DFT results

formula & system & method & remark & result \\
\hline
a-TiO$_2$ with a surface OH coverage of 4.1 per nm² & TiCl4 adsorbed on a full inhibitor layer of (dimethylamino)trimethylsilane (bound by SiMe3(NMe2) + H* → SiC3H9* + C2H7N; 3.4 per nm²), 1.46 nm² surface unit cell & transition-state theory on r²SCAN+rVV10 & not checked against measurements; one patch of a glass that a learned potential made; with estimated vibrations & E$_a$(molecular desorption, 250 °C) in the Arrhenius rate law 1.09 eV; log10 of the prefactor of molecular desorption in s⁻¹ at 250 °C 18.3; log10 of the rate constant for non-dissociative desorption in s⁻¹ at 150 °C 5.3; log10 of the rate constant for non-dissociative desorption in s⁻¹ at 250 °C 7.8; log10 of the rate constant for non-dissociative desorption in s⁻¹ at 350 °C 9.5 \\
methylated amorphous SiO2 (a model of SiOCH), with 2.8 Si-CH3 and 1.4 OH per nm², carrying the product of O-H* + Ru(acac)2(CO)2 → O-Ru(acac)(CO)2* + Hacac & H2 adsorbed, 1.45 nm² cell & transition-state theory on rev-vdW-DF2//r²SCAN+rVV10 & not checked against measurements; one patch of a glass that a learned potential made; the slab may have a lower form & E$_a$(molecular desorption, 250 °C) in the Arrhenius rate law 0.29 eV; log10 of the rate constant for non-dissociative desorption in s⁻¹ at 150 °C 12.0; log10 of the rate constant for non-dissociative desorption in s⁻¹ at 250 °C 12.6; log10 of the rate constant for non-dissociative desorption in s⁻¹ at 350 °C 13.1 \\
a-HfO$_2$ with a surface OH coverage of 6.7 per nm² & tetraisopropoxohafnium adsorbed, 2.39 nm² surface unit cell & transition-state theory on r²SCAN+rVV10 & not checked against measurements; one patch of a glass that a learned potential made & E$_a$(molecular desorption, 250 °C) in the Arrhenius rate law 3.40 eV; log10 of the prefactor of molecular desorption in s⁻¹ at 250 °C 23.5; log10 of the rate constant for non-dissociative desorption in s⁻¹ at 150 °C -17.0; log10 of the rate constant for non-dissociative desorption in s⁻¹ at 250 °C -9.3; log10 of the rate constant for non-dissociative desorption in s⁻¹ at 350 °C -4.0; log10 of the rate constant for non-dissociative desorption in s⁻¹ at 450 °C -0.3 \\
amorphous Al2O3 with 7.2 OH per nm² & MoO2Cl2 adsorbed on a full inhibitor layer of trimethoxy(phenyl)silane (bound by SiPh(OMe)3 + H* → SiC8H11O2* + CH4O; 1.8 per nm²), 1.11 nm² cell & transition-state theory on HSE06-D3(BJ)//r²SCAN+rVV10 & not checked against measurements; one patch of a glass that a learned potential made; the slab has a lower form; with estimated vibrations & E$_a$(molecular desorption, 400 °C) in the Arrhenius rate law 0.88 eV; log10 of the rate constant for non-dissociative desorption in s⁻¹ at 250 °C 10.0; log10 of the rate constant for non-dissociative desorption in s⁻¹ at 400 °C 11.9; log10 of the rate constant for non-dissociative desorption in s⁻¹ at 550 °C 13.1 \\